Cd3HgZn2Se6 (space group #8)
functional: r2SCAN
mean bond length between the Se site and its 4 nearest neighbours: 2.597 angstrom

MgCdZn2Se4 (space group #6)
functional: PBE
mean bond length between the Se site and its 4 nearest neighbours: 2.563 angstrom

silver aluminum selenide (space group #6)
functional: PBEsol
mean bond length between the Se site and its 4 nearest neighbours: 2.585 angstrom

ordered Mg0.5Zn0.5Se (space group #8)
functional: r2SCAN
mean bond length between the Se site and its 4 nearest neighbours: 2.516 angstrom

InAg7Se4 (space group #12)
functional: PBEsol
mean bond length between the Se site and its 4 nearest neighbours: 2.610 angstrom